YPdSn [P63mc] | DFT-r2SCAN | magnetic moment: 0.00 μB/atom